Computed values

Formula, Space group, System, Functional, Result
Au2 Cs1 K2 P2 Rb1, #6, -2% biaxial strain parallel to (001), r2SCAN+D3(BJ), energy relative to the unstrained structure 1.970 meV per atom; ⟨σ_∥⟩ (tension positive) -0.544 GPa
Ge1 Si2, #164, -0.5% biaxial strain parallel to (0001), WC, energy relative to the unstrained structure 0.686 meV per atom; ⟨σ_∥⟩ (tension positive) -1.035 GPa
CuC2NH2Br, #2, +2.4% biaxial strain parallel to (010), rVV10, energy relative to the unstrained structure 0.852 meV per atom; ⟨σ_∥⟩ (tension positive) 0.400 GPa
hexagonal hafnium diboride, -, +2.25% biaxial strain parallel to (10-10), PET-MAD-S 1.6 (machine-learned potential), energy relative to the unstrained structure 14.34 meV per atom; ⟨σ_∥⟩ (tension positive) 9.904 GPa
zinc-blende beryllium selenide, #216, +0.8% biaxial strain parallel to (110), PBEsol, energy relative to the unstrained structure 0.967 meV per atom; ⟨σ_∥⟩ (tension positive) 1.411 GPa
Li5 P1 S1, #123, "ε_[001] = +0.8%, uniaxial", rev-vdW-DF2, energy relative to the unstrained structure 0.168 meV per atom; uniaxial stress (tension positive) 0.477 GPa
calcium titanate-type magnesium aluminate, -, "ε_[100] = +0.75%, uniaxial", rigid-ion Morse (force field), energy relative to the unstrained structure 0.630 meV per atom; uniaxial stress (tension positive) 3.125 GPa
IrPtSn4, P4/mmm, -0.8% biaxial strain in the (001) plane, PBEsol, energy relative to the unstrained structure 0.835 meV per atom; ⟨σ_∥⟩ (tension positive) -1.070 GPa
HgMoO4 (mercury(II) molybdate), #15, "(100) biaxial strain, ε_∥ = +2.4%, ε_⊥ = 0", r2SCAN+SOC, energy relative to the unstrained structure 6.640 meV per atom; ⟨σ_∥⟩ (tension positive) 3.013 GPa
metacinnabar (mercury sulfide), -, "ε_[001] = +1%, uniaxial", PBEsol+D3, energy relative to the unstrained structure 0.045 meV per atom; uniaxial stress (tension positive) 0.064 GPa
BaCu2GeSe4, I222, -0.75% biaxial strain in the (001) plane, LDA, energy relative to the unstrained structure 0.717 meV per atom; ⟨σ_∥⟩ (tension positive) -0.607 GPa
CdIn2SiO6, R3, +1.5% biaxial strain in the (0001) plane, PBEsol, energy relative to the unstrained structure 6.031 meV per atom; ⟨σ_∥⟩ (tension positive) 5.560 GPa